formula, space group, theory, mean electron mass [electron masses]
Cs₂TlMoCl₆, "Fm-3m, #225", r²SCAN+U+rVV10, 1.40
Tl₃ErI₆, "C2, #5", r²SCAN+rVV10, 0.60
CrNbI₆, "Cm, #8", r²SCAN+U+rVV10, 2.70
FrAuSiS₃, "C2/m, #12", r²SCAN+rVV10, 0.50
BaNbSbO6, P-31c, r2SCAN meta-GGA, 0.95
C₁₂H₁₂CdCl₂N₂O₂, "P-1, #2", r²SCAN+rVV10, 2.70
Y2(CN2)3, R-3c, r2SCAN meta-GGA, 1.70
Co₂PdRhO₆, "R3, #146", r²SCAN+U, 3.20
AgTeSe, "P1, #1", r²SCAN+rVV10, 0.28
I-Cu₂MoS₄, "I-42m, #121", r²SCAN+rVV10, 1.60
Ca₄NBr₅, "C2/m, #12", r²SCAN+rVV10, 0.93
CaGeN₂, "Pna2₁, #33", r2SCAN meta-GGA, 0.33